r2SCAN+rVV10 gives the reaction SiHSiH3(g) + H* → SiH2(SiH3)* (insertion in a surface bond) at a surface Si atom that is rebonded to a step on H-terminated Si(001)-(2×1) with rebonded SB steps (4.73 nm² cell) (remark: a structure isn't fully relaxed) a ZPE(product) − ZPE(separated reactants) of 0.11 eV.